{"compound": "tetragonal BaCdAsF (100)", "space_group": "#129", "system": "4.4 Å slab", "method": "PBE0@PBE", "calculated band gap [eV]": 2.1}
{"compound": "tetragonal HfTi2N3 (110)", "space_group": "#139", "system": "8.7 Å slab", "method": "PBEsol", "calculated band gap [eV]": 0.0}
{"compound": "BiSb3Te5Se", "system": "sheet", "method": "HSE06@PBE", "calculated band gap [eV]": 1.1}
{"compound": "Si3GeSn2", "space_group": "Imm2", "method": "PBEsol", "remark": "doubtful: the gap is so narrow that the bands may be crossed or inverted", "calculated band gap [eV]": 0.1}